Calculated properties

Crystal & Space group & Case & Functional & Remark & Average outward displacement of the defect's nearest neighbors [Å] & Maximum atomic displacement in the host lattice [Å] \\
\hline
orthorhombic Ti5GeSi2 & Ama2, #40 & neutral Ge vacancy, 32-atom cell & r²SCAN & - & -0.022 & 0.093 \\
monoclinic Ge9Si5 & Cm, #8 & neutral Ge vacancy (site 3 of 9), 42-atom cell & r²SCAN & - & -0.288 & 0.434 \\
tetragonal intermetallic RhPd12Ag3 & P4/mmm, #123 & neutral Pd vacancy (site 2 of 5), 32-atom cell & r²SCAN & - & -0.020 & 0.031 \\
double perovskite Ba2MoNiO6 & - & neutral Mo-on-Ni antisite, 40-atom cell & r²SCAN & not the ground state & -0.048 & 0.048 \\
tetragonal intermetallic Cr2Ni9Sn & P4/mmm, #123 & neutral Sn-on-Ni antisite (site 1 of 4), 48-atom cell & r²SCAN & - & 0.058 & 0.167 \\
orthorhombic intermetallic Hf2Zn3In & Fmmm, #69 & neutral Hf-on-In antisite, 36-atom cell & r²SCAN & - & 0.008 & 0.134 \\
trigonal Cs2NaMnH6 (cesium sodium manganese hydride) & P-3m1, #164 & neutral H vacancy, 30-atom cell & r²SCAN & - & 0.203 & 0.323 \\
monoclinic ZrTi5C6 (zirconium titanium carbide) & C2/m, #12 & neutral Ti vacancy (site 2 of 3), 36-atom cell & r²SCAN & - & 0.095 & 0.105 \\